Calculated properties

HSE06 on r2SCAN geometries gives an O atom (bonded to 1 In and 2 Ga; 3.38 Å from the defect) at interstitial H (charge +1; as a hydroxyl; nearest metals In at 2.5 Å, In at 2.6 Å, In at 2.7 Å, Ga at 2.8 Å and Ga at 2.8 Å) in amorphous In-Ga oxide (In:Ga = 1:1) (remark: such values missed their lab check; a learned potential made the glass; includes a lasting rearrangement of the glass) a ¹⁷O quadrupolar coupling constant C_Q of 7.07 MHz. LAK on r2SCAN geometries predicts that a Zn atom (bonded to 5 O; 3.26 Å from the defect) at an O vacancy with one H 2.3 Å away (charge +1; as H on metal; the missing O was bonded to 1 In, 1 Ga and 2 Zn; the metals nearest to the vacant site are Ga at 2.0 Å, Zn at 2.2 Å, Zn at 2.4 Å, In at 3.0 Å and Ga at 3.1 Å) in amorphous form of InGaZnO4 (remark: such values missed their lab check; a learned potential made the glass) has a ⁶⁷Zn NQCC (C_Q) of 16.4 MHz. DFT (r2SCAN) gives a pair made of Be substituting for In and a P antisite on the In site (Be_In–P_In) in zinc-blende indium monophosphide (F-43m, cubic) (charge 0, Cs symmetry, local vibrational mode: the 7th highest of 13 found about its light atoms, mostly of atoms other than the defect's Be and P, in a phonon gap) (remark: further local modes may be missing) a fractional contribution to the mode kinetic energy from one P neighbor 2.31 Å from the defect's P of 0.37, a mode KE fraction on P at 2.28 Å from the defect P (maximum over 2 such atoms) of 0.17, a kinetic energy distribution (KED) fraction of the mode for P at 2.28 Å from the defect P (lower-share atom of 2) of 0.14, a fractional contribution to the mode kinetic energy from a P neighbour 2.27 Å away from the Be of the defect of 0.10 and a fractional contribution to the mode kinetic energy from one P neighbor 2.71 Å from the defect's P of 0.03. DFT (r2SCAN) gives Cu on Ga's site next to Sn on Ga's site in zinc-blende GaAs (F-43m) (charge -1) a net Bader charge of one arsenic atom located 1.4 Å from the centre of the defect of -0.56 e, an As Bader charge averaged over 2 atoms located 3.1 Å from the center of the defect of -0.59 e, an As Bader charge averaged over 2 atoms located 3.3 Å from the center of the defect of -0.67 e, a Ga Bader charge averaged over 2 atoms located 3.5 Å from the center of the defect of 0.65 e, a net Bader charge of one arsenic atom located 4.1 Å from the centre of the defect of -0.58 e and a net Bader charge of one arsenic atom located 4.4 Å from the centre of the defect of -0.68 e. rev-vdW-DF2 gives SiI2OC(CH3)(CHC(CH3)(O)) adsorbed on Ni/Si-terminated NiSi(010) (axes b < a < c) a shortest C–Si bond length between adsorbate and surface of 2.04 Å, a shortest O–Si bond length between adsorbate and surface of 1.68 Å, a shortest C–Ni bond length between adsorbate and surface of 2.23 Å, a nearest-neighbor distance from adsorbate Si to surface Si of 2.31 Å, a shortest I–Ni bond length between adsorbate and surface of 2.74 Å and a length of the longest C-C bond within the adsorbed species of 1.53 Å. rev-vdW-DF2 predicts that an ordered monolayer of the alkene C8H7F9 (Ge-H* + R-CH=CH2 → Ge-CH2CH2R*, R = 1H,1H,2H,2H-perfluorohexyl) on dimerized Ge(100)-(2×1) with each dimer atom's dangling bond saturated by one H (3.13 molecules per nm², 2 per cell) has a number of tail bonds in the gauche conformation of 0 per cell, a number of adsorbate–surface bonds averaged over the molecules of 1 per molecule and a mean molecule–substrate carbon–germanium bond distance of 2.00 Å. rev-vdW-DF2 predicts that the band of the skeletal bend at N bonded to two C, Hf and Mg (mixed with the Hf-N stretch of N bonded to two C, Hf and Mg; one mode per cell) at the reacting site after the step Mg-O-H* + Hf(NMe2)4 → Mg-O-Hf(NMe2)3* + HNMe2 (earlier: MgCp2 binds at O-H and loses Cp as CpH, then H2O replaces the grafted group's Cp with OH, releasing CpH) on α-cristobalite SiO2(101) with 4.9 single silanols per nm² (1.6 nm² cell) (remark: not checked against measurements; the product may have lower forms) has an IR intensity per cell with the field normal to the surface of 4.7 km/mol. HISS predicts that Cu substituting for Ti (Cu_Ti) in tetragonal strontium titanium trioxide (I4/mcm, tetragonal) (net spin 1 μB at charge 0 and 2 μB at charge -1, in a metastable form at charge 0) (remark: may be a broken-symmetry spin state; the carrier changes its orbital on the way; depends on the cell's size; may include a distortion of the host itself; such barriers missed their lab check, and real ones can be far lower) has a classical h⁺ capture barrier (CCD curve crossing, q_initial = -1) of 0.08 eV. rev-vdW-DF2 gives the reaction Mo(CH3NCH2)(N(CH3)2)* → Mo(N(CH3)2)* + CH3NCH2* on Mo/Si-terminated tetragonal MoSi2(110) (remark: this method missed its lab check; the saddle has no imaginary mode on a rigid slab; a much lower path may exist) an activation energy (Ea) relative to the adsorbed reactant state of 1.54 eV. r2SCAN+rVV10//rev-vdW-DF2 predicts that CHCHCCH(O)CH2CH2CCH* + O* → CHCHCCH(O)CH2CH2CC* + OH* on Rh(100) (remark: not checked against measurements) has a ΔEr (each adsorbed species calculated separately) of -0.10 eV. PW6B95-D3(BJ)//ωB97X-D3(BJ) gives the reactant complex (RC) of the protolysis WCl4F(g) + HF(g) → WCl3F2(g) + HCl(g) (doublet) (remark: not checked against measurements; strong spin-orbit coupling is left out) a 298 K enthalpy referenced to the isolated reactants of -25.1 kJ mol⁻¹. harmonic transition-state theory on optB88-vdW//rev-vdW-DF2 predicts that the reaction CH3CH(CH3)OH* → CH3CH(CH2)OH* + H* on Mo(110) precovered with 2.3 (Cp) per nm² (1.75 nm² cell) (remark: the same calculation in rev-vdW-DF2 missed its lab check on clean surfaces' barriers; may be too fast, as any rise to the separated fragments isn't counted) has a log10 k_fwd (s⁻¹) at 200 °C of 5.7, a log10 k_fwd (s⁻¹) at 300 °C of 6.9 and a log10 k_fwd (s⁻¹) at 400 °C of 7.8. DD-r2SCAN predicts that a pair made of C substituting for O and a vacant O site (C_O–Va_O) in α-aluminum(III) oxide (R-3c, rhombohedral) (net spin 0 μB at charge +2 and 1 μB at charge +1, in a metastable form at charge +2) has a mass-weighted atomic displacement between the relaxed +2 and +1 charge states of 4.24 amu^½ Å and a largest atomic displacement between the +2 and +1 charge states of 0.71 Å. r2SCAN+rVV10 gives a short-circuited HfN(111)/Ga0.67Sc0.33N(0001)/HfN(111) capacitor with a wurtzite film and Hf-terminated electrodes (8 cation planes thick, ordered alloy with zigzag chains of the rarer cation, rock-salt HfN strained to fit the film, single domain) (remark: not checked against measurements; an interface reacted; sensitive to the k-mesh) a D-field in the middle of the film of 115.7 μC cm⁻². r2SCAN ΔSCF on r2SCAN+rVV10 geometries predicts that a surface O atom (bonded to 3 Zr, and to Zr of the adsorbate; 1.0 Å below the adsorbate-free surface's top heavy atom) beside the adsorbed product of the step O-Zr(NMe2)3* → O-Zr(NMe2)(NMeCH2)* + HNMe2 (earlier: Zr(NMe2)4 binds at O-H and loses NMe2 as HNMe2) on hydroxylated (-111) face of monoclinic-phase ZrO2 bearing 4.5 bridging OH groups per square nanometer (coverage 0.75 per nm²) (remark: its lab check passed, but had no case like this; the product may have lower forms) has a binding energy Eb of the oxygen 1s level with respect to the vacuum level of the surface without adsorbates (calibrated to one measured line) of 534.89 eV, a ΔBE(O 1s) vs. the substrate peak of 0.23 eV, an O 1s CLS in the initial-state approximation, relative to the substrate peak of 0.25 eV and a relaxation contribution to the O 1s chemical shift with respect to the substrate peak of -0.02 eV. rev-vdW-DF2 predicts that the reaction CH3CCHCCH2* → CH2CCHC* + CH3* on Co/Si-terminated CoSi2(110) (remark: not checked against measurements) has a ΔEr (each adsorbed species calculated separately) of 0.84 eV. DFT (r2SCAN) gives an H atom (neighbours Ga at 1.68 Å (which has 4 O), In at 1.92 Å (5 O); nearest O at 2.38 and 2.49 Å; H at 2.04 Å) at an O vacancy holding two H (charge 0; as two H on metals; the missing O was bonded to 1 In and 2 Ga; nearest metals Ga at 2.0 Å, Ga at 2.2 Å, In at 2.3 Å, Ga at 2.8 Å and Ga at 3.5 Å) in amorphous In-Ga oxide (In:Ga = 1:2) (remark: such values missed their lab check, which had only other elements; a learned potential made the glass) a ²H QCC (C_Q) of 0.071 MHz and a quadrupolar asymmetry parameter ηQ of 0.20. r2SCAN+rVV10 predicts that the reaction N-H* + Ge(OMe)4 → N-Ge(OMe)3* + MeOH (first ligand exchange) on (0001) face of β-Si3N4 bearing 6.0 NH2 and 6.0 NH per 100 Å² (1.50 nm² cell) has a zero-point energy correction to the activation barrier from the adsorbed state of -0.15 eV, a zero-point energy of the transition state relative to that of the isolated reactants of -0.08 eV, a ZPE correction to the pre-reaction adsorption energy of 0.07 eV and a ZPE correction to the reaction energy from separated reactants to separated products of -0.03 eV. r2SCAN-D4//ωB97X-D3(BJ) gives gas-phase ligand exchange between PtCl2(CO)2 and GeH4 to form PtHCl(CO)2 and GeH3Cl (remark: not checked against measurements) a heat of reaction ΔH at 298 K of -34.9 kJ mol⁻¹. r2SCAN with half a core hole predicts that an O atom (neighbours Zn at 2.17 Å (which has 5 O), In at 2.27 Å (5 O), In at 2.28 Å (5 O), In at 2.30 Å (5 O), In at 2.31 Å (6 O); 2.33 Å from the defect) at an O vacancy (charge 0; the missing O was bonded to 3 In; nearest metals In at 1.7 Å, In at 2.3 Å, In at 2.5 Å, In at 3.0 Å and In at 3.2 Å) in amorphous In-Zn oxide (In:Zn = 2:1) (remark: such values missed their lab check; a learned potential made the glass; the structure isn't a minimum in HSE06) has a shift in the O K-edge absorption threshold with respect to the same atom without the defect of -0.30 eV and a centre-of-gravity shift of the O K-edge absorption spectrum with respect to the same atom in the defect-free cell of -0.15 eV. DD-PBE0 on HSE06 geometries predicts that Os substituting for Ga (Os_Ga) in α-gallium mononitride (charge +2, spin 1/2, about Cs symmetry, nucleus: Ga with 4 N at 1.91 to 2.05 Å, 3.21 Å from the atom with the most spin, mean of 2 alike) has a nuclear quadrupole coupling constant (NQCC) of gallium-69 of 33.7 MHz and a N↑ − N↓ in the atom's Voronoi cell of 0.012 electrons. rev-vdW-DF2 predicts that W adsorbed on the Si-terminated (112) surface of tetragonal WSi2 with 4.8 preadsorbed I atoms per nm² (1.24 nm² cell) (remark: this method missed its lab check on clean surfaces) has a ΔE_form vs. W(s) of 0.34 eV and a weakening of adsorption relative to the clean surface (positive if weaker) of -1.11 eV. DFT (r2SCAN) gives an O atom (bonded to 1 In and 2 Ga at 1.85 to 2.19 Å) in amorphous indium gallium zinc oxide with an atomic ratio of In:Ga:Zn = 2:3:1 (defect-free, quenched sample 3) (remark: such values missed their lab check; a learned potential made the glass) a ¹⁷O quadrupolar coupling constant C_Q of 5.76 MHz and a quadrupolar asymmetry parameter ηQ of 0.44. HISS predicts that an O vacancy with Mg in place of Hf beside it near the interface of amorphous HfO2 on amorphous In2O3 (0.6 Å into the amorphous In2O3 from interface 1) (remark: one site in one model; a metastable level in HSE06; a nearby site is lower; a lower state of another sort isn't counted; the same calculation in HSE06 missed its lab check) has a (+1/0) charge transition level above the a-In2O3 VBM of 1.37 eV.